Simulation summary

r²SCAN+rVV10 run on SnHfGe2O8 (space group P2) (remark: doubtful) finished: m_h* (harmonic average over directions) = 1.491 m0